Simulation summary

According to r2SCAN, cubic IrPt [Pm-3m] has a D_calc of 21.26 g/cm³, a mean distance to the closest neighbouring atom of 2.698 Å, a lattice parameter a of 3.116 Å and a d_min(Pt–any atom) of 2.698 Å. At the r2SCAN+D3(BJ) level, AlB3Sb4 [C2/m] shows a D_calc of 5.671 g/cm³, a mean distance to the closest neighbouring atom of 2.223 Å, a lattice parameter a of 26.24 Å, a lattice constant b of 3.664 Å, a c of 6.661 Å and a conventional unit-cell parameter β of 91.94 deg. At the PBEsol level, tetragonal Cd2AgSn2 [I41/amd] shows a D_calc of 7.893 g/cm³, a mean distance to the closest neighbouring atom of 2.847 Å, a lattice parameter a of 4.496 Å, a c of 23.74 Å and an avg. NN distance at the Cd site (12 neighbors) of 3.292 Å. According to PBEsol, monoclinic ZrHfSi4 [P2/c] has a D_calc of 6.618 g/cm³, a mean distance to the closest neighbouring atom of 2.628 Å, a lattice parameter a of 4.966 Å, a lattice constant b of 8.894 Å, a c of 4.966 Å and a conventional unit-cell parameter β of 119.0 deg.